Simulation summary

Calculations on Zr3V3SiAs2 [P-62m] (on the lattice of Zr3Ti3SiAs2) with MS-PBEl yield an electronic DOS in a window of about ±0.2 eV centered on the Fermi energy of 0.598 states/eV per atom, a spin polarisation near the Fermi level of 13.89 % and a highest spin moment of any atom of 1.529 μB.
Calculations on FeRh4Ge3 [P4/mmm] (keeping the FeCo4Ge3 lattice) with GGA-PBEsol yield an electronic DOS in a window of about ±0.2 eV centered on the Fermi energy of 0.812 states/eV per atom, a spin polarisation near the Fermi level of -34.65 % and a highest spin moment of any atom of 2.735 μB.
With HSE, we obtain for PtTe [R3m] an electronic DOS in a window of about ±0.2 eV centered on the Fermi energy of 0.357 states/eV per atom.
Calculations on ZrTi2Se6 [P-3m1] with rVV10 yield an electronic DOS in a window of about ±0.2 eV centered on the Fermi energy of 0.279 states/eV per atom.
Calculations on rock-salt InSe [Fm-3m] (+2% uniaxial strain along [001]) with DFT-LDA yield an electronic DOS in a window of about ±0.2 eV centered on the Fermi energy of 0.470 states/eV per atom, an average Fermi velocity of 8.739 10⁵ m/s, a ΔE vs. the undeformed cell of 1.897 meV per atom and a uniaxial stress σ (positive in tension) of 1.095 GPa.
With DFT-LDA, we obtain for HfPt2Si2 [I4/mmm] an electronic DOS in a window of about ±0.2 eV centered on the Fermi energy of 0.622 states/eV per atom.
With DFT-LDA, we obtain for MgY2B6 [P6/mmm] an electronic DOS in a window of about ±0.2 eV centered on the Fermi energy of 0.394 states/eV per atom.
Calculations on ScAlSi [I41md] with r²SCAN yield an electronic DOS in a window of about ±0.2 eV centered on the Fermi energy of 0.176 states/eV per atom, an intraband plasma frequency ωp (isotropic average) of 1.910 eV, an intraband plasma frequency ωp (E ∥ ab) of 1.913 eV, a c-axis Drude plasma frequency of 1.903 eV, a product of resistivity and electron mean free path, averaged over directions of 64.63 10⁻¹⁶ Ω m² and an in-plane ρλ product of 66.61 10⁻¹⁶ Ω m².
Calculations on AlPtNiZn [I-4m2] with HSE yield an electronic DOS in a window of about ±0.2 eV centered on the Fermi energy of 0.215 states/eV per atom and an average Fermi velocity of 10.52 10⁵ m/s.
Calculations on CdSc3O [Pm-3m] with MS1 yield an electronic DOS in a window of about ±0.2 eV centered on the Fermi energy of 0.466 states/eV per atom.
With PBEsol+SOC, we obtain for ZrTiAl6 [P4/mmm] (remark: doubtful) an electronic DOS in a window of about ±0.2 eV centered on the Fermi energy of 0.561 states/eV per atom.
Calculations on AgAl4 [R-3m] with HSEsol yield an electronic DOS in a window of about ±0.2 eV centered on the Fermi energy of 0.255 states/eV per atom.